DFT results

crystal	space group	system	functional	remark	lattice thermal conductivity at 300 K (1e21 defects/cm³) [W/(m K)]
4H-SiC	P63mc	Rh on C's site, 4H polytype, quasi-cubic (k) C site, charge +1, no free-carrier scattering, averaged over directions	HSE06 (partly with r²SCAN force constants) + T-matrix and Boltzmann transport	the same calculation in r2SCAN missed its lab check on dopants that give free carriers; the defect's scattering is probably a little low; rough, as it's largely extrapolated to long waves; from a small supercell, whose images affect the defect strongly	47.3